At the DFT-HSE06 level, WNi$_{2}$Pd$_{2}$ in Cm, #8 shows a B$_{0}$ of 234 GPa.
At the DFT-PBEsol level, BaSrSi in F$\bar{4}$3m, #216 shows a B$_{0}$ of 26 GPa.
According to DFT-PBEsol, ordered TiAgIn$_{0.5}$Ga$_{0.5}$ in P$\bar{6}$m2, #187 has a B$_{0}$ of 118 GPa.
At the DFT-r2SCAN level, ordered BaYAgSTe$_{0.5}$Se$_{1.5}$ in Cm, #8 shows a B$_{0}$ of 49 GPa.
At the PET-OMat-S (machine-learned potential) level, YIn$_{3}$GaN$_{5}$ in R3m, #160 shows a B$_{0}$ of 120 GPa.
According to MACE-MPA-0+D3(BJ) (machine-learned potential), Cs2NaTaSe4 in I-42m has a B$_{0}$ of 19 GPa.
At the DFT-PBEsol level, ordered BaMnNiSb$_{0.5}$As$_{1.5}$ in C2, #5 shows a B$_{0}$ of 62 GPa.
At the DFT-r2SCAN level, Mg$_{2}$HgGe in Fm$\bar{3}$m, #225 shows a B$_{0}$ of 61 GPa.
At the DFT-PBEsol level, Sr$_{2}$ZrPbO$_{6}$ in P2$_{1}$/c, #14 shows a B$_{0}$ of 141 GPa.
At the DFT-PBEsol level, Sc$_{3}$In$_{2}$Al$_{2}$N$_{7}$ in R$\bar{3}$m, #166 shows a B$_{0}$ of 213 GPa.
According to rVV10, ZrSnPtS6 in Cm has a B$_{0}$ of 39 GPa.
At the rVV10 level, N$_{4}$S$_{5}$ in P2$_{1}$, #4 shows a B$_{0}$ of 13 GPa.
According to DFT-PBEsol, CaPt$_{2}$Zn$_{3}$ in P6/mmm, #191 has a B$_{0}$ of 117 GPa.
According to PET-OMat-S (machine-learned potential), Ti$_{3}$CuAl$_{2}$ in P3m1, #156 has a B$_{0}$ of 99 GPa.
At the DFT-r2SCAN level, Pb$_{2}$HgSeS$_{2}$ in C2/c, #15 shows a B$_{0}$ of 33 GPa.
According to PET-OMAD-S+D3(BJ) (machine-learned potential), aluminium monoxycarbide (Al$_{2}$CO) in R$\bar{3}$m, #166 has a B$_{0}$ of 200 GPa.
According to DFT-PBEsol, Ga$_{2}$LuAlS$_{6}$ in R3, #146 has a B$_{0}$ of 86 GPa.
According to DFT-PBEsol, YScCuNi in F$\bar{4}$3m, #216 has a B$_{0}$ of 96 GPa.
According to MACE-MPA-0 (machine-learned potential), Pb$_{2}$AsI in R3m, #160 has a B$_{0}$ of 28 GPa.
According to MACE-MPA-0+D3(BJ) (machine-learned potential), MgZnSnO$_{4}$ in Imma, #74 has a B$_{0}$ of 144 GPa.
According to DFT-PBEsol, Sc$_{2}$PtGa$_{3}$ in P3m1, #156 has a B$_{0}$ of 98 GPa.
At the DFT-PBEsol level, Ag$_{2}$CuAl$_{9}$ in P$\bar{3}$m1, #164 shows a B$_{0}$ of 94 GPa.
According to DFT (LDA), SrLi2S2 in P-3m1 has a B$_{0}$ of 51 GPa.
According to DFT-PBEsol, MgScAu2 in P63/mmc has a B$_{0}$ of 106 GPa.